{"compound": "BaSrPd2Ga2", "space_group": "P-3m1", "method": "DFT (r2SCAN)", "imaginary part of the dielectric constant due to interband transitions at 0.5 eV": 90, "imaginary part of the dielectric constant due to interband transitions at 0.75 eV": 39, "imaginary part of the dielectric constant due to interband transitions at 1 eV": 16, "imaginary part of the dielectric constant due to interband transitions at 1.25 eV": 19, "imaginary part of the dielectric constant due to interband transitions at 1.5 eV": 14, "imaginary part of the dielectric constant due to interband transitions at 2 eV": 7.4}
{"compound": "NiZn5", "space_group": "Amm2", "method": "DFT (r2SCAN)", "imaginary part of the dielectric constant due to interband transitions at 3 eV": 20, "imaginary part of the dielectric constant due to interband transitions at 5 eV": 5.2}
{"compound": "GeNb8", "space_group": "Fmmm", "method": "DFT (r2SCAN)", "imaginary part of the dielectric constant due to interband transitions at 0.5 eV": 159, "imaginary part of the dielectric constant due to interband transitions at 0.75 eV": 102, "imaginary part of the dielectric constant due to interband transitions at 1 eV": 77, "imaginary part of the dielectric constant due to interband transitions at 1.25 eV": 52, "imaginary part of the dielectric constant due to interband transitions at 1.5 eV": 39, "imaginary part of the dielectric constant due to interband transitions at 2 eV": 24}
{"compound": "GaIr2RhSc4", "space_group": "R-3m", "method": "DFT (r2SCAN)", "imaginary part of the dielectric constant due to interband transitions at 0.5 eV": 77, "imaginary part of the dielectric constant due to interband transitions at 0.75 eV": 78, "imaginary part of the dielectric constant due to interband transitions at 1 eV": 52, "imaginary part of the dielectric constant due to interband transitions at 1.25 eV": 25, "imaginary part of the dielectric constant due to interband transitions at 1.5 eV": 15, "imaginary part of the dielectric constant due to interband transitions at 2 eV": 8.7}
{"compound": "HfRhScZr", "space_group": "P4mm", "method": "DFT (r2SCAN)", "imaginary part of the dielectric constant due to interband transitions at 3 eV": 12, "imaginary part of the dielectric constant due to interband transitions at 5 eV": 9.3}
{"compound": "perovskite-type YRh3B", "space_group": "Pm-3m", "method": "DFT (r2SCAN)", "imaginary part of the dielectric constant due to interband transitions at 0.5 eV": 17, "imaginary part of the dielectric constant due to interband transitions at 0.75 eV": 13, "imaginary part of the dielectric constant due to interband transitions at 1 eV": 13, "imaginary part of the dielectric constant due to interband transitions at 1.25 eV": 17, "imaginary part of the dielectric constant due to interband transitions at 1.5 eV": 17, "imaginary part of the dielectric constant due to interband transitions at 2 eV": 29}
{"compound": "Ag2CuZn5", "space_group": "I4/mmm", "method": "DFT (r2SCAN)", "imaginary part of the dielectric constant due to interband transitions at 0.5 eV": 41, "imaginary part of the dielectric constant due to interband transitions at 0.75 eV": 27, "imaginary part of the dielectric constant due to interband transitions at 1 eV": 8.0, "imaginary part of the dielectric constant due to interband transitions at 1.25 eV": 13, "imaginary part of the dielectric constant due to interband transitions at 1.5 eV": 13, "imaginary part of the dielectric constant due to interband transitions at 2 eV": 15}
{"compound": "Ag2Au4Pd", "space_group": "Cmmm", "method": "DFT (r2SCAN)", "imaginary part of the dielectric constant due to interband transitions at 0.5 eV": 37, "imaginary part of the dielectric constant due to interband transitions at 0.75 eV": 22, "imaginary part of the dielectric constant due to interband transitions at 1 eV": 15, "imaginary part of the dielectric constant due to interband transitions at 1.25 eV": 14, "imaginary part of the dielectric constant due to interband transitions at 1.5 eV": 11, "imaginary part of the dielectric constant due to interband transitions at 2 eV": 9.4}
{"compound": "Sr2Ni5Sn4", "space_group": "C2/m", "method": "DFT (r2SCAN)", "imaginary part of the dielectric constant due to interband transitions at 3 eV": 8.3, "imaginary part of the dielectric constant due to interband transitions at 5 eV": 7.3}
{"compound": "AsK2Pd3", "space_group": "R-3m", "method": "DFT (r2SCAN)", "imaginary part of the dielectric constant due to interband transitions at 0.5 eV": 9.2, "imaginary part of the dielectric constant due to interband transitions at 0.75 eV": 26, "imaginary part of the dielectric constant due to interband transitions at 1 eV": 16, "imaginary part of the dielectric constant due to interband transitions at 1.25 eV": 10, "imaginary part of the dielectric constant due to interband transitions at 1.5 eV": 13, "imaginary part of the dielectric constant due to interband transitions at 2 eV": 10}
{"compound": "Al3Pt2Sr", "space_group": "C2/m", "method": "DFT (r2SCAN)", "imaginary part of the dielectric constant due to interband transitions at 0.5 eV": 83, "imaginary part of the dielectric constant due to interband transitions at 0.75 eV": 64, "imaginary part of the dielectric constant due to interband transitions at 1 eV": 42, "imaginary part of the dielectric constant due to interband transitions at 1.25 eV": 34, "imaginary part of the dielectric constant due to interband transitions at 1.5 eV": 25, "imaginary part of the dielectric constant due to interband transitions at 2 eV": 12}
{"compound": "InPd2Sn", "space_group": "Imma", "method": "DFT (r2SCAN)", "imaginary part of the dielectric constant due to interband transitions at 3 eV": 13, "imaginary part of the dielectric constant due to interband transitions at 5 eV": 6.6}
{"compound": "Ag2Cu", "space_group": "I4/mmm", "method": "DFT (r2SCAN)", "imaginary part of the dielectric constant due to interband transitions at 0.5 eV": 15, "imaginary part of the dielectric constant due to interband transitions at 0.75 eV": 12, "imaginary part of the dielectric constant due to interband transitions at 1 eV": 5.7, "imaginary part of the dielectric constant due to interband transitions at 1.25 eV": 2.4, "imaginary part of the dielectric constant due to interband transitions at 1.5 eV": 1.4, "imaginary part of the dielectric constant due to interband transitions at 2 eV": 1.8}
{"compound": "AlMg3Zn2", "space_group": "Fd-3m", "method": "DFT (r2SCAN)", "imaginary part of the dielectric constant due to interband transitions at 0.5 eV": 193, "imaginary part of the dielectric constant due to interband transitions at 0.75 eV": 95, "imaginary part of the dielectric constant due to interband transitions at 1 eV": 69, "imaginary part of the dielectric constant due to interband transitions at 1.25 eV": 55, "imaginary part of the dielectric constant due to interband transitions at 1.5 eV": 45, "imaginary part of the dielectric constant due to interband transitions at 2 eV": 25}
{"compound": "Al9La3Rh2", "space_group": "Immm", "method": "DFT (r2SCAN)", "imaginary part of the dielectric constant due to interband transitions at 0.5 eV": 37, "imaginary part of the dielectric constant due to interband transitions at 0.75 eV": 40, "imaginary part of the dielectric constant due to interband transitions at 1 eV": 35, "imaginary part of the dielectric constant due to interband transitions at 1.25 eV": 36, "imaginary part of the dielectric constant due to interband transitions at 1.5 eV": 34, "imaginary part of the dielectric constant due to interband transitions at 2 eV": 24}
{"compound": "AgCa2MgN", "space_group": "P4/mmm", "method": "DFT (r2SCAN)", "imaginary part of the dielectric constant due to interband transitions at 3 eV": 8.1, "imaginary part of the dielectric constant due to interband transitions at 5 eV": 3.2}
{"compound": "LaIrIn5", "space_group": "P4/mmm", "method": "DFT (r2SCAN)", "imaginary part of the dielectric constant due to interband transitions at 3 eV": 12, "imaginary part of the dielectric constant due to interband transitions at 5 eV": 8.5}
{"compound": "GaLa2Ni", "space_group": "P21/m", "method": "DFT (r2SCAN)", "imaginary part of the dielectric constant due to interband transitions at 0.5 eV": 56, "imaginary part of the dielectric constant due to interband transitions at 0.75 eV": 52, "imaginary part of the dielectric constant due to interband transitions at 1 eV": 41, "imaginary part of the dielectric constant due to interband transitions at 1.25 eV": 34, "imaginary part of the dielectric constant due to interband transitions at 1.5 eV": 27, "imaginary part of the dielectric constant due to interband transitions at 2 eV": 17}
{"compound": "Al2LaMg4", "space_group": "Cmmm", "method": "DFT (r2SCAN)", "imaginary part of the dielectric constant due to interband transitions at 3 eV": 12, "imaginary part of the dielectric constant due to interband transitions at 5 eV": 3.4}
{"compound": "Co3Ir3Mo2", "space_group": "P-6m2", "method": "DFT (r2SCAN)", "imaginary part of the dielectric constant due to interband transitions at 3 eV": 31, "imaginary part of the dielectric constant due to interband transitions at 5 eV": 10}
{"compound": "Ca3Au2In", "space_group": "P4/mmm", "method": "DFT (r2SCAN)", "imaginary part of the dielectric constant due to interband transitions at 3 eV": 6.7, "imaginary part of the dielectric constant due to interband transitions at 5 eV": 4.5}
{"compound": "Au3Cu2Pd4", "space_group": "C2/m", "method": "DFT (r2SCAN)", "imaginary part of the dielectric constant due to interband transitions at 3 eV": 10, "imaginary part of the dielectric constant due to interband transitions at 5 eV": 5.1}
{"compound": "PuSi2", "space_group": "I41/amd", "method": "DFT (r2SCAN)", "imaginary part of the dielectric constant due to interband transitions at 3 eV": 14, "imaginary part of the dielectric constant due to interband transitions at 5 eV": 12}
{"compound": "Ba4Pd3Cu", "space_group": "Pmm2", "method": "DFT (r2SCAN)", "imaginary part of the dielectric constant due to interband transitions at 3 eV": 11, "imaginary part of the dielectric constant due to interband transitions at 5 eV": 3.2}
{"compound": "Sc2IrPd", "space_group": "Fm-3m", "method": "DFT (r2SCAN)", "imaginary part of the dielectric constant due to interband transitions at 0.5 eV": 16, "imaginary part of the dielectric constant due to interband transitions at 0.75 eV": 26, "imaginary part of the dielectric constant due to interband transitions at 1 eV": 36, "imaginary part of the dielectric constant due to interband transitions at 1.25 eV": 27, "imaginary part of the dielectric constant due to interband transitions at 1.5 eV": 21, "imaginary part of the dielectric constant due to interband transitions at 2 eV": 9.7}
{"compound": "Ag2FPd", "space_group": "P-6m2", "method": "DFT (r2SCAN)", "imaginary part of the dielectric constant due to interband transitions at 3 eV": 6.3, "imaginary part of the dielectric constant due to interband transitions at 5 eV": 5.4}
{"compound": "Ir2SnSr2", "space_group": "C2/c", "method": "DFT (r2SCAN)", "imaginary part of the dielectric constant due to interband transitions at 3 eV": 12, "imaginary part of the dielectric constant due to interband transitions at 5 eV": 5.3}
{"compound": "BiGaSr", "space_group": "Pnma", "method": "r2SCAN+rVV10", "imaginary part of the dielectric constant due to interband transitions at 3 eV": 12, "imaginary part of the dielectric constant due to interband transitions at 5 eV": 6.3}
{"compound": "Al12Si", "space_group": "Im-3", "method": "DFT (r2SCAN)", "imaginary part of the dielectric constant due to interband transitions at 3 eV": 6.3, "imaginary part of the dielectric constant due to interband transitions at 5 eV": 1.4}
{"compound": "B8 BeTe", "method": "DFT (r2SCAN)", "imaginary part of the dielectric constant due to interband transitions at 0.5 eV": 2.3, "imaginary part of the dielectric constant due to interband transitions at 0.75 eV": 1.5, "imaginary part of the dielectric constant due to interband transitions at 1 eV": 0.76, "imaginary part of the dielectric constant due to interband transitions at 1.25 eV": 0.55, "imaginary part of the dielectric constant due to interband transitions at 1.5 eV": 0.34, "imaginary part of the dielectric constant due to interband transitions at 2 eV": 11}
{"compound": "CrFe6Mn", "space_group": "R-3m", "method": "DFT (r2SCAN)", "imaginary part of the dielectric constant due to interband transitions at 0.5 eV": 72, "imaginary part of the dielectric constant due to interband transitions at 0.75 eV": 64, "imaginary part of the dielectric constant due to interband transitions at 1 eV": 47, "imaginary part of the dielectric constant due to interband transitions at 1.25 eV": 39, "imaginary part of the dielectric constant due to interband transitions at 1.5 eV": 32, "imaginary part of the dielectric constant due to interband transitions at 2 eV": 32}
{"compound": "Au2Gd", "space_group": "I4/mmm", "method": "DFT (r2SCAN)", "imaginary part of the dielectric constant due to interband transitions at 3 eV": 11, "imaginary part of the dielectric constant due to interband transitions at 5 eV": 8.8}